Calculated properties

Hf2MoNi in Fm-3m by DFT (r2SCAN) -> reflectance dip wavelength 400 nm, reflectance R(λ<sub>dip</sub>) 42 %
Ba<sub>2</sub>Rh<sub>2</sub>In in C2/c, No. 15 by DFT (r2SCAN) -> reflectance dip wavelength 560 nm, reflectance R(λ<sub>dip</sub>) 49 %
ScZnGe in Pnma, No. 62 by DFT (r2SCAN) -> reflectance dip wavelength 440 nm, reflectance R(λ<sub>dip</sub>) 47 %
Sr<sub>2</sub>Pt in C2/m, No. 12 by r2SCAN+rVV10 -> reflectance dip wavelength 440 nm, reflectance R(λ<sub>dip</sub>) 31 %